{"formula": "NbNiB", "sg": "Cmcm, orthorhombic", "xc": "r2SCAN meta-GGA", "bulk modulus K [GPa]": 255}
{"formula": "Tc₃Ge", "sg": "C2/m, monoclinic", "xc": "r2SCAN meta-GGA", "V/N [Å³ per atom]": 14.0}
{"formula": "ZrRu₂", "sg": "P6₃/mmc, hexagonal", "xc": "r2SCAN meta-GGA", "E_f [eV atom⁻¹]": -0.40}
{"formula": "chalcopyrite LiGaTe₂", "case": "species: H2O O2", "xc": "r2SCAN+rVV10", "energy released on H₂O uptake [eV per molecule]": 0.73, "relative mass taken up as H₂O in the first step [%]": 8.7, "energy released on O₂ uptake [eV per molecule]": 6.14, "relative mass taken up as O₂ in the first step [%]": 9.6}
{"formula": "Al₂Te₂S", "sg": "C222₁, orthorhombic", "xc": "r2SCAN+rVV10", "E_f [eV atom⁻¹]": -0.73}
{"formula": "Y₈Rh₃Pt₂₁", "sg": "Fm-3m, cubic", "xc": "r2SCAN meta-GGA", "E_f [eV atom⁻¹]": -0.99}
{"formula": "Sc₃ZrN", "sg": "R-3m, rhombohedral", "case": "(0001) surface plane", "xc": "r2SCAN meta-GGA", "surface formation energy [J m-2]": 1.34}
{"formula": "Ga₃GeS₄", "sg": "P3m1, trigonal", "xc": "r2SCAN meta-GGA", "volumetric mass density [g cm⁻³]": 3.69, "energy above the lowest-energy combination of other phases [meV atom⁻¹]": 190, "atomization energy per atom [eV atom⁻¹]": 3.54, "N(EF) [per eV per atom]": 0.22}